| formula | space group | system | functional | remark | result |
|---|---|---|---|---|---|
| Ru(0001) (clean surface) | - | trimethylaluminium adsorbed on a full inhibitor layer of bis(dimethylamino)dimethylsilane (bound by SiMe2(NMe2)2 → SiC6H17N2* + ½ H2; 1.9 per nm²), less one molecule per cell,, 1.57 nm² supercell | optB88-vdW//r2SCAN+rVV10 | not checked against measurements | molecular adsorption energy, E(surface + molecule) − E(surface) − E(molecule) -1.61 eV |
| (001) twin grain boundary in monoclinic HfO2 | - | - | PBEsol | from thin grains and few k-points, so it can be tenths of an eV off; may depend on the cell's size | highest filled level measured from the bulk valence band maximum -0.07 eV; lowest empty level relative to the bottom of the bulk conduction band 0.18 eV |
| ScF3(100) at its fivefold site | - | reaction Sc* + 3 F* → Sc vacancy + ScF3(g) at a top Sc atom (originally bonded to 5 F), 1.62 nm² cell | HSE06-D3(BJ)//r2SCAN+rVV10 | not checked against measurements; the vacancy's form may be peculiar to r2SCAN+rVV10 | ΔE_des of the etch product 5.84 eV |
| gaseous Sb(CF3)2⁺ | - | rearranged, cation of: bis(trifluoromethyl)antimony | ωB97M-V//ωB97X-D3(BJ) | - | GS spin multiplicity 1 |
| Al-substituted 3C-SiC (F-43m) at a doping level of 1.8×10²¹ atoms/cm³ (3.7% of C lattice positions) | - | non-SOC calculation, ordered array of neutral impurities, host at its undoped r2SCAN lattice constants | r2SCAN | not checked against measurements; the valence band edge is ill-defined | calculated mean energy of the lowest majority-spin impurity band in the gap (above the valence band edge) 0.53 eV; calculated bottom of the lowest majority-spin impurity band in the gap (above the valence band edge) 0.07 eV; calculated top of the lowest majority-spin impurity band in the gap (above the valence band edge) 1.54 eV; occupancy f of the lowest majority-spin impurity band (IB) in the gap 100 %; share on Al of the lowest majority-spin impurity band in the gap 21 %; share on Al's neighbors of the lowest majority-spin impurity band in the gap 35 % |
| gas-phase dissociative ionization e⁻ + InH3(NMe3) → InH3⁺ (as loosely held pieces) + NMe3 + 2 e⁻ | - | - | B2GP-PLYP-D3(BJ)//ωB97X-D3(BJ) | not checked against measurements | thermodynamic threshold energy at 0 K 10.47 eV |
| adsorbate-free Si(001)-(2×1) | - | reaction PCl3(g) → PCl2* + Cl* (dissociative adsorption; the two halves go to opposite ends of two neighbouring dimers) at whichever two nearby dimer atoms give the lowest path (bare Si and bare Si), 2.36 nm² surface cell | transition-state theory on RPBE//r2SCAN+rVV10 | r2SCAN+rVV10 missed its lab check on barriers | log10 of the rate in s⁻¹ per unoccupied site for gas-phase reactant at 1 Torr crossing the barrier at 400 °C -2.5; log10 of the rate in s⁻¹ per unoccupied site for gas-phase reactant at 1 Torr crossing the barrier at 600 °C -1.7; log10 of the rate in s⁻¹ per unoccupied site for gas-phase reactant at 1 Torr crossing the barrier at 800 °C -1.1; log10 of the rate in s⁻¹ per unoccupied site for gas-phase reactant at 1 Torr crossing the barrier at 1000 °C -0.7 |
| GaAs | F-43m | As vacancy at the Ga core of the 30° Shockley partial, Burgers vector 1/6⟨112⟩, line along ⟨110⟩, glide plane (111), core structure: glide set, with its core atoms paired along the line, one defect per 16.0 Å of line | HSE06 on r2SCAN geometries | not checked against measurements; includes the potential of a charged line, which depends on the cell | ε(+1/-1) − E_VBM,bulk at the core 0.79 eV |
| fcc Ir | - | vacancy-mediated Mn diffusion on the Ir sublattice, path: the lowest for long-range travel | RPBE | a rival form or path lies close; the same calculation in PBEsol missed its lab check | pressure derivative of the migration barrier, dE_m/dP 2.4 Å^3; strain derivative of the migration barrier for biaxial strain in the (111) plane (tensile positive), minimum over orientations -121 meV/%; dE_m/dε for in-plane biaxial strain, (111) plane (ε > 0 in tension, max. over orientations) -48 meV/%; (∂Em/∂ε)_min over orientations, uniaxial stress along [100], tension positive -134 meV/%; maximum strain derivative of the migration barrier over orientations, uniaxial stress along [100] (tensile strain positive) 34 meV/% |
| substitutional Ta at a top-layer Si site of the Si-terminated IrSi(011) surface | - | b < a < c setting | r2SCAN+rVV10 on rescaled rev-vdW-DF2 geometries | the same calculation in rev-vdW-DF2 missed its lab check on pure metals; reference state: a whole plane shifted sideways, so it may depend on the slab's size | impurity segregation energy, E(this site) − E(same site type 4.5 Å deep) 0.43 eV |
| Cl(ads) on NiSi(111) with mixed Ni–Si termination and 13.0 Si(ads) per nm² already present | - | surface cell area 1.16 nm² | rev-vdW-DF2 | - | net atoms-in-molecules (AIM) charge of the adsorbate -0.75 e; work function change upon adsorption, ΔΦ 0.17 eV; highest adsorbate normal-mode frequency (harmonic approximation) 301 1/cm |
| unsupported (101) nanosheet comprising 8 cationic layers of orthorhombic Pca21-ZrO2 | - | polar axis ∥ c, biaxial strain ε = -3%, 1 × (OH⁻ on the +P face, H⁺ on the −P face) added per 35 Å² surface cell | r2SCAN+rVV10 | not checked against measurements; sensitive to the arrangement of H; the k-mesh can miss a band edge | IP of the P+ surface 6.04 eV; ionization energy (IE) at the face with negative polarization charge 6.11 eV; electron affinity of the positive polar surface 2.18 eV; P− surface electron affinity 2.25 eV; calculated band-gap energy (counting any surface states) 3.86 eV |
| polar Pca2₁ phase of Hf0.5Zr0.5O2 with 3.12 cat.% Zn and compensating vacancies on 1.56% of O sites | - | (111) film, -2% biaxial strain, Zr16Hf15ZnO63 SQS cell, single domain, axis 1 = long axis, axis 3 ∥ P (fluorite reference) | LDA | not checked against measurements | e33 -2.15 C/m2; e31 -1.01 C/m2; e32 -1.77 C/m2; e15 -0.13 C/m2; e24 0.72 C/m2 |
| gas-phase dissociative electron attachment e⁻ + ZnEtF → ZnEt + F⁻ | - | - | CCSD(T)//ωB97X-D3(BJ) | not checked against measurements | thermodynamic threshold energy at 0 K 2.24 eV |
| bare Mo(110) | - | surface Mo atom (bonded to 10 Mo, and to O of the adsorbate; 0.1 Å above the adsorbate-free surface's top heavy atom) beside intact adsorbed SiMe3(OEt), coverage 0.89 per nm² | r2SCAN+rVV10 | - | smallest bond length d(Mo–Mo) 2.72 Å; longest Mo–Mo bond length 3.17 Å; r(Mo_surf–O_ads) 2.36 Å |
| Si4O5N2/Si(001) interface | - | Si dangling bond (backed by three Si, a model of the Pb1 centre) near the interface, 1.0 Å into the Si from interface 2, total charge -1, reaction: Si-H → bare Si + H in a nearby bond | HSE06 + transition-state theory with a kT/h prefactor | one path at one site in one model; the products have a lower arrangement; a carrier stays in the bands, so the reacting atoms have another charge; this method missed its lab check | log10(k_rev/s⁻¹) with zero-point energy correction at 125 °C 9.2; log10(k_rev/s⁻¹) with zero-point energy correction at 400 °C 10.9 |